First-principles data

wurtzite AlN (P63mc, #186), Ru substituting for Al (Ru_Al), charge +2, spin 1/2, about Cs symmetry, nucleus: Al with 4 N at 1.87 to 1.96 Å, 3.2 Å from the atom with the most spin by PBEsol on HSE06 geometries → ²⁷Al nuclear quadrupole coupling constant (NQCC) 6.76 MHz, net spin within the atom's Voronoi cell 0.009 electrons
theta-Al2O3, defect pair of an Al-site vacancy and Hf substituting for Al (V_Al–Hf_Al), charge 0, spin 1, on the Al site with 4 O at a mean 1.77 Å and the Al site with 4 O at a mean 1.77 Å, about Cs symmetry, nucleus: Al with 6 O at 1.86 to 2.02 Å, 1.89 Å from the atom with the most spin, mean of 2 alike by PBEsol on HSE06 geometries (remark: the ground state is unsure) → ²⁷Al nuclear quadrupole coupling constant (NQCC) 3.09 MHz, net spin within the atom's Voronoi cell -0.005 electrons